Simulation summary

| Formula | Space group | Theory | Remark | Energy of mixing from PtCd2 and CuCd2 in the Fm-3m structure [meV/atom] |
|---|---|---|---|---|
| CuPtCd4 | P4/mmm, #123 | HISS | doubtful | 2.333 |